Calculated properties

1. Fe6CoGe (R3m), (01-18) surface: r2SCAN meta-GGA surface energy per unit area 2.2 J/m²
2. hexagonal Cd2Sc (P6/mmm, No. 191): r2SCAN meta-GGA crystallographic density D_x 6.93 g/cm3, E_compound − E_competing phases -7 meV per atom, cohesive energy per atom 2.34 eV/atom, total DOS at the Fermi energy 0.62 per eV per atom
3. orthorhombic HfNbNi6 (Pmm2, No. 25): r2SCAN meta-GGA G-modulus 79 GPa, modulus of elasticity in tension 212 GPa
4. rhombohedral N8Ti5Y3 (R-3m, No. 166): r2SCAN meta-GGA G-modulus 163 GPa, modulus of elasticity in tension 398 GPa
5. CsCuMgS2 (I-4m2): HSE06 hybrid DFT calculated electronic band gap 3.1 eV
6. tetragonal Ba2N2Zn (I4/mmm, No. 139), ion: Li, by: interstitial, directions: 1: r²SCAN (on a learned potential's structures, which DFT didn't relax again where its forces were small, with any size correction from that potential's own relaxations) E_m (Li_i, lowest-barrier path) 0.592 eV
7. trigonal ordered Cd0.25Zn0.75O (P3m1, No. 156): HSE06 hybrid DFT atomic volume 13 Å³/atom
8. cubic O3PaTl (Pm-3m, No. 221), (100) surface: r2SCAN meta-GGA VBM depth below vacuum 5.5 eV
9. tetragonal BiLaY (I4/mmm, No. 139): r2SCAN meta-GGA maximum on-site magnetic moment 0.55 μ_B, μ_0M 0.21 T, magnitude of the spin polarization at the Fermi level 14 %, E(lowest non-FM order) − E(FM) 19 meV per magnetic atom
10. tetragonal AuIn3Sr (I4mm, No. 107): r2SCAN meta-GGA total magnetic moment per atom 0.0 μ_B/atom
11. La4NiO8 (Cmmm), (001) surface, no spin: r²SCAN+U+rVV10 (remark: may be polar) surface energy per unit area 1.4 J/m²
12. monoclinic Ga6O14Sr5 (P2_1/c, No. 14), vanadium-for-Ga substitution: the study of a defect (r²SCAN, against HSE06's band edges) defect formation energy E_f (E_F at midgap, most favorable chemical potentials) 0.08 eV
13. tetragonal BeTe2Zn (P-4m2, No. 115): HSE06 hybrid DFT N_v*K* for holes (HSE06) 0.8, smallest principal hole effective mass (HSE06) 0.39 m_0, m_h* in the heaviest direction (HSE06) 0.53 m_0, min[E_VB1(k) − E_VB2(k)] for the top two valence bands near the VBM (HSE06) 0.08 eV, assured hole complexity factor calculated with the HSE06 hybrid functional 0.8, assured valence-band density of states effective mass at the HSE06 level 0.37 m_0
14. cubic LiPd6Pt (Fm-3m, No. 225): r2SCAN meta-GGA (remark: the magnetic order is undecided) maximum on-site magnetic moment 0.18 μ_B, μ_0M 0.11 T, magnitude of the spin polarization at the Fermi level 5 %, E(lowest non-FM order) − E(FM) 0.0 meV per magnetic atom
15. monoclinic I3NNd2 (C2/m, No. 12), (100) surface: r²SCAN+rVV10 surface energy per unit area 0.2 J/m²
16. SrNi2Ga5 (Immm): r2SCAN meta-GGA crystallographic density D_x 6.70 g/cm3, E_compound − E_competing phases 29 meV per atom, cohesive energy per atom 3.63 eV/atom, total DOS at the Fermi energy 0.26 per eV per atom
17. cubic Ca6O8Zr (Fm-3m, No. 225): r2SCAN meta-GGA total magnetic moment per atom 0.0 μ_B/atom
18. tetragonal PdSe (palladium(II) selenide) (P4_2/mbc, No. 135), point defect O_i: the study of a defect (r²SCAN, against HSE06's band edges) defect formation energy E_f (E_F at midgap, most favorable chemical potentials) 1.16 eV, formation energy of the interstitial with the Fermi level at midgap, referenced to the pure element 0.06 eV
19. orthorhombic Ge5Ni3Sc2 (Ibam, No. 72): r2SCAN meta-GGA atomic volume 15 Å³/atom
20. Sr3Al3Ge2SbO14 (P321): HSE06 hybrid DFT calculated smallest direct band-gap energy E_g,dir 5.55 eV
21. monoclinic CdCu2SSe3Sn (Cm, No. 8), (001) surface: r2SCAN meta-GGA (remark: on the first side of (001), next to Cu and S) r2SCAN activation energy for H2 dissociation from the gas phase 1.569 eV, r2SCAN dissociative adsorption energy of H2 (adjacent fragments) 1.49 eV, E_TS for H2 dissociation in r2SCAN 1.57 eV
22. orthorhombic MoN2Zr (Pnma, No. 62): r2SCAN meta-GGA formation enthalpy -1.3 eV/atom
23. Cr3Ir (Pm-3n), (100) surface: r2SCAN meta-GGA surface energy per unit area 2.5 J/m²
24. orthorhombic Ba2In2O5 (barium indate) (Ima2, No. 46): r2SCAN meta-GGA electronic dielectric permittivity ε_el (r2SCAN meta-GGA) 4.16